Simulation summary

monoclinic TcBa<sub>2</sub>H<sub>7</sub> [No. 8] by vdW-DF-cx → calculated band gap 1.50 eV
SrP2O6 [P-31m] by DFT-HSE06 → calculated band gap 7.54 eV [lab value: SrP2O6 (amorphous): optical gap = 6.8 eV (metaphosphate glass, thin sample, edge at 180 nm, VUV transmission edge)]
LiScAuAl [F-43m] by DFT-HSE06 → calculated band gap 0.64 eV
tetragonal AlGa<sub>2</sub>P<sub>3</sub> [No. 119], pressurized to 3 GPa by DFT-HSE06 → calculated band gap 2.23 eV
tetragonal Al<sub>4</sub>Pd<sub>5</sub>Zn [No. 123], keeping the MgPd<sub>5</sub>Al<sub>4</sub> lattice by DFT-HSE06 → calculated band gap 0.00 eV
cubic CaGeO<sub>3</sub> perovskite by DFT-PBEsol → calculated band gap 0.87 eV
rhombohedral AlZnPSe [No. 160] by MN15-L → calculated band gap 2.42 eV
TaSe2H [R3m], on the lattice of TaS2H by GW (G0W0@HSE06) → calculated band gap 2.23 eV